Simulation summary

crystal & case & method & remark & result \\
\hline
initially clean rutile TiO2(110) with 1.7 adsorbed HBr molecules per nm² & removal of one surface atom as H2O(g), periodic surface cell, 1.15 nm² in area & RPBE//r²SCAN+rVV10 & not checked against measurements; an upper bound; sensitive to the slab's thickness & removal energy (at the easiest site found, with any ligands taken from the surface) 2.21 eV \\
isolated neutral Cd–Os atom pair & head-on approach along the lowest potential curve found, at the stated c.m. energy & scalar-relativistic r²SCAN & not checked against measurements & distance of closest approach (at 300 eV) 0.980 Å; distance of closest approach (at 1000 eV) 0.741 Å; distance of closest approach (at 3000 eV) 0.545 Å \\
diamond cubic Si & Al_{Si}-Al_{Si} complex, most stable configuration of each charge state & r²SCAN & - & lowest principal value of the elastic dipole (positive if it expands the crystal) (charge 0) -1.9 eV; middle principal value of the elastic dipole (positive if it expands the crystal) (charge 0) 11.6 eV; highest principal value of the elastic dipole (positive if it expands the crystal) (charge 0) 11.6 eV \\
bare (111)-oriented platinum surface & ordered monolayer of the thiol C12H10S (R-SH → RS* + ½ H2, R = biphenyl-4-yl) & rev-vdW-DF2 & this kind of calculation missed its lab check & packing density with the lowest energy per molecule (out of 3.75, 4.28 and 5) 3.75 molecules/nm² \\